Calculated properties

bare (10-10)-oriented β-Si3N4 surface, surface N atom (bonded to 4 Si; 1.9 Å below the adsorbate-free surface's top heavy atom; one of 2 alike) beside reacted AlCl3 (split into AlCl (on N) and 2 × Cl (on Si)), 0.76 nm⁻² coverage / r²SCAN+rVV10 (remark: other products may be lower) / shortest bond length N-Si: 1.83 Å / longest bond length N-Si: 2.14 Å
Si4O5N2 on Si(001), added F atom (bonded to 1 Si at 1.70 Å; 0.9 Å into the Si from the interface) at a regular Si-Si bond with added F (charge -1; 1.0 Å into the Si from the interface) in a stack / HSE06 ΔSCF (remark: atoms' shifts narrowly missed their lab check; one small model of the interface; atoms move off their sites; a bond of the stack has broken) / core-level F 1s binding energy (from the valence band maximum of Si, calibrated to one measured line): 682.83 eV
Cu3Al (Pmmn), unsupported 0.63-nm-thick nanosheet with (100) faces, made, 3 atomic planes, setting with b longer than a, at 300 K, conduction along [010] / r2SCAN (remark: not checked against measurements) / ballistic conductance per width (Fermi level shifted by -0.2 eV): 8.80 G₀/nm / ballistic conductance per width (Fermi level shifted by -0.1 eV): 8.95 G₀/nm / ballistic conductance per width (Fermi level shifted by +0.1 eV): 9.12 G₀/nm / ballistic conductance per width (Fermi level shifted by +0.2 eV): 9.02 G₀/nm
unsupported 6-cation-layer (010) slab cleaved from ferroelectric o-Hf0.5Zr0.5O2 (Pca21), polarization along c, alternating Hf and Zr planes, 1 O per 27 Å² cell on each surface replaced by 2 F each / r²SCAN on r²SCAN+rVV10 geometries (remark: not checked against measurements; the bare film is only metastable) / energy change from the bare film (per O replaced by 2 F, taking up HF and giving off H2O, negative if favorable): -2.670 eV
thermal ALD of HfN on Hf/N-terminated HfN(100) from Hf(N(CH3)2)4, then N2H4, doses: 10 Pa for 2 s then 100 Pa for 10 s, with 5 s purges / a mean-field microkinetic model on RPBE//rev-vdW-DF2 (worse than guessing on published processes) (remark: this model missed its lab check; the model lacks some of a nitride's states, so a lack of growth may be false; growth from the precursor alone may be false; the model has no sink for the precursor's carbon, so any that stays limits growth; saturation is unsure, as dense layers rebuild the surface; no growth of HfN; that may be false, as this functional puts deposition too far uphill) / net Hf growth per cycle (400 °C): 0.00 atoms/nm² / net N growth per cycle (400 °C): 0.00 atoms/nm²
monolayer Sn2SeTe in the SnS structure, Sn and Se on top, Sn and Te at the bottom, polar initial guess, then relaxed / HSE06 on r²SCAN+rVV10 geometries (remark: not checked against measurements) / valence band maximum relative to the vacuum above (at 0.82 of the way from Γ to X): -4.377 eV / conduction band minimum relative to the vacuum above (at 0.84 of the way from Γ to Y): -3.170 eV
zinc blende gallium(III) arsenide, titanium interstitial (Ti_i), charge +2, spin 1, about C3v symmetry, nucleus: Ga with 4 As at 2.36 to 2.53 Å and 1 Ti at 2.71 Å, 2.71 Å from the atom with the most spin / HSE06 / net spin on the atom (in its Voronoi cell): 0.021 electrons / net s spin on the atom (in its PAW sphere): -0.001 electrons / net p spin on the atom (in its PAW sphere): 0.006 electrons / net d spin on the atom (in its PAW sphere): 0.002 electrons
indium sesquioxide (In2O3) (Ia-3), bixbyite, tensile strain along [110] with the remaining stresses zero / r2SCAN (remark: not checked against measurements; earlier instabilities weren't tested) / engineering tensile strain at the peak stress: 15 %